Simulation summary

Crystal, Case, Functional, Remark, Theoretical doping-induced band gap change between the host-like band edges [eV]
diamond-structure Si (Fd-3m) in which N replaces 0.463% of the atoms (N_N = 2.3×10²⁰ cm⁻³), "periodic doping, neutral charge state, lattice vectors held at pristine r2SCAN values, 3m symmetry at the dopant, SOC off", TASK on r²SCAN geometries, "not checked against measurements; another form is close in energy, and other methods may prefer it; other states lie between the host-like edges", 0.004